[r2SCAN+rVV10] MgWN2 in P21/m: bulk modulus = 251 GPa